Calculated properties

Calculations on CoMgSi2O6 (space group C2/c, #15) with r2SCAN+U yield a cell volume per atom of 11 A^3/atom.
Calculations on PTe2O7 (space group Pca21, #29) with r²SCAN yield a cell volume per atom of 14 A^3/atom.
Calculations on C9H8AgN5O3S2 (space group P21, #4) with r2SCAN+rVV10 yield a cell volume per atom of 11 A^3/atom.
With r²SCAN, we obtain for RbBa2Mg2F9 (space group R3m) a cell volume per atom of 14 A^3/atom.